First-principles data

## Mo1 O6 Sc2 (P4_2/mnm), (110) surface plane
r2SCAN+rVV10 results
IP: 7.30 eV

## Ag2Al2Te3Se (C2)
a search for surface states (r2SCAN+rVV10) results
remark: may differ on a face or cut of like energy
calculated in-gap extent of unoccupied surface states below the bulk CBM: 0.00 eV
calculated extent of occupied surface states into the band gap: 0.00 eV
calculated part of the energy gap Eg taken up by surface states: 0.00 eV

## Ca1 Pb1 Sr1 (Pnma), (001) surface plane
r2SCAN meta-GGA results
E_surf: 0.64 J m-2

## Ni2 Si2 Zr1 (I4/mmm), (103) surface plane
the study of adsorption in HSE06+D4 (starting from r2SCAN's structures) results
energy change on hydrogen adsorption using the HSE06 hybrid functional with Grimme's D4 dispersion: -0.49 eV
ΔE_ads(CH3) at the HSE06-D4 level: -0.02 eV
hydrogen adsorption energy minus CH3 adsorption energy from HSE06 with the D4 dispersion correction: -0.47 eV

## ordered Mg0.125Zn0.875O (P3m1)
the study of doping limits (r2SCAN, against HSE06's band edges) results
n-type pinning energy below the CBM: -1.60 eV
p-type Fermi-level pinning energy above the valence-band maximum: 0.18 eV

## Ga1 N3 Zr4 (P6_3/mmc), (0001) surface plane
the study of adsorption in HSE06+D4 (starting from r2SCAN's structures) results
energy change on nitrogen adsorption using the HSE06 hybrid functional with Grimme's D4 dispersion: -2.80 eV

## O1 Zn2 Zr4 (Fd-3m), (111) surface plane
the study of a molecule's splitting in DFT (r2SCAN, on a path from the gas that only a learned potential relaxed) results
remark: on the Zr side of (111)
DFT-r2SCAN reaction barrier for H2 dissociation starting from the free molecule and clean surface: 0 eV

## Bi4 Na1 Tl1 (Cmcm)
r2SCAN+rVV10 results
total magnetic moment per atom: 0.00 μB/atom

## ordered Ga0.875Al0.125Sb (F-43m)
r2SCAN meta-GGA results
total magnetic moment per atom: 0.00 μB/atom

## Ag1 Ga1 Mg1 Te3 (Cc)
DD-RSH-CAM with spin-orbit coupling results
calculated energy by which the lowest direct gap exceeds the band gap with the DD-RSH-CAM functional: 0.00 eV

## Ga6 Mg1 Ru5 (Immm)
r2SCAN meta-GGA results
V/N: 13.9 Å^3/atom

## NASICON NaTi2(PO4)3, NM calculation
HSE06 hybrid DFT results
calculated band gap Eg: 4.32 eV